DFT results

At the PBEsol level, a zirconium atom occupying a hafnium lattice site (Zr$_{\mathrm{Hf}}$) in Cu3Au-type HfIr$_3$ (1/8 substitution) shows an electronic DOS in a window of about ±0.4 eV centered on the Fermi energy of 0.728 states/eV per atom.